First-principles data

GeSi₃ (P2₁/m)
functional: PBEsol
frequency of the lowest Γ-point optical mode (negative values denote imaginary frequencies): 64.59 1/cm

AlC (P63/mmc)
functional: PBE
calculated density: 2.798 g cm⁻³
mean distance to the closest neighbouring atom: 2.013 angstrom
lattice constant a: 3.487 angstrom
length of lattice vector c: 4.395 angstrom
average Al-site bond length (5 nearest neighbors): 2.087 angstrom

BaSrZr₂S₆ (P6̄m2)
functional: PBEsol
enthalpy of formation: -1.75 eV/atom

YAlO₃ (yttrium orthoaluminate) (Imma), +0.75% uniaxial strain parallel to [001]
functional: LAK
m_e*: 0.81 m₀

KYS2 (R-3m), at 3 GPa
functional: PBE
ΔV/V_0: -5.830 %

In₂Al₂PSbAs₂ (C2)
functional: PET-OMAD-S (machine-learned potential)
θ_D from elastic constants: 276.9 K

Au₂In (Amm2)
functional: PBE
volume per atom: 20.2 Å³/atom

Sr₂AsF (P4/mmm)
functional: PBEsol
volume per atom: 25.5 Å³/atom